Calculated properties

| formula | system | functional | remark | result |
|---|---|---|---|---|
| lone Hf adatom at a square-microfaceted A step on Os(0001) | - | DFT-PBEsol | - | total-energy difference, adatom at the base of the step minus adatom on the terrace -1.491 eV |
| reaction TiCpCl* → TiCl* + (Cp)* on Si/Ti-terminated C54-TiSi2(131) (axes a < b < c) | - | harmonic transition-state theory on RPBE//rev-vdW-DF2 | the saddle has no imaginary mode on a rigid slab; the surface itself rearranges; DFT didn't follow the whole path | log10(k<sub>1</sub>/s⁻¹), forward step, T = 200 °C -3.9; log10(k<sub>1</sub>/s⁻¹), forward step, T = 300 °C -1.0; log10(k<sub>1</sub>/s⁻¹), forward step, T = 400 °C 1.0; 300 °C reverse rate constant per site at unit coverages, log10(k/s⁻¹) 6.9 |
| bare Cu(100) | surface Cu atom (bonded to 8 Cu, and to N of the adsorbate; 0.3 Å above the adsorbate-free surface's top heavy atom) beside intact adsorbed SiMe3(NMe2), coverage 0.99 per nm² | r²SCAN ΔSCF on r²SCAN+rVV10 geometries | its lab check passed, but had no case like this | binding energy of the Cu 2p3/2 photoemission line (zero at the Fermi level, calibrated using one measured line) 932.33 eV; Cu 2p3/2 BE shift from the substrate signal -0.48 eV; initial-state term of ΔE<sub>B</sub>(Cu 2p3/2) relative to the substrate line -0.68 eV; Cu 2p3/2 final-state shift vs. the substrate line 0.20 eV |
| In-Zn-O in the amorphous phase (In:Zn at. ratio 2:1) | O atom (neighbours Zn at 1.92 Å (which has 4 O), In at 2.05 Å (5 O), In at 2.07 Å (6 O); 3.07 Å from the defect) at interstitial H (charge -1; as H on metal; nearest metals In at 1.8 Å, In at 2.0 Å, Zn at 2.9 Å, Zn at 3.1 Å and In at 3.4 Å) | HSE06 on r²SCAN geometries | such values missed their lab check; a learned potential made the glass; usually not the lowest form at this charge | electric quadrupole coupling constant C_Q of the O-17 nucleus 5.11 MHz; η<sub>Q</sub> 0.61 |
| gas-phase formation of SiF<sub>3</sub>I and SiH<sub>2</sub>FI from SiF<sub>4</sub> and SiH<sub>2</sub>I<sub>2</sub> via ligand exchange | - | r²SCAN-D4//ωB97X-D3(BJ) | not checked against measurements | molar reaction enthalpy Δ<sub>r</sub>H at T = 298 K 25.8 kJ/mol |
| the reaction SiBrCl* → SiBr* + Cl* on Sc/Si-terminated ScSi(010) (axes c < a < b) | - | harmonic transition-state theory on RPBE//rev-vdW-DF2 | an adsorbate has partly split; the barrier may be far too high, as the path may not begin at the reactant's lowest pose; the saddle is mainly another motion than the bond's breaking | 300 °C reverse rate constant per site at unit coverages, log10(k/s⁻¹) -2.6 |
| initially clean α-Al<sub>2</sub>O<sub>3</sub>(1-102) surface with 4.1 O atoms per nm² each replaced by 2 Cl | reaction O(surface) + Cl2(g) → 2 Cl(surface) + 1/2 O2(g), simulation cell with a 1.22 nm² cross-section parallel to the surface | rev-vdW-DF2//r²SCAN+rVV10 | not checked against measurements; a rebuilt layer, which a real surface needn't reach | mean ΔE<sub>rxn</sub> from zero up to this coverage -0.38 eV |
| bare monoclinic ZrO2(001) | ordered monolayer of the amine C18H39N (R-NH2 → RNH2*, R = octadecyl), 2.48 molecules per nm², 2 per cell | BEEF-vdW on rev-vdW-DF2 geometries | not checked against measurements; the surface may rebuild to a lower form; includes a rearrangement of the surface | energy of reaction per attached molecule starting from the unfunctionalised substrate and the gas (negative if downhill) -2.27 eV |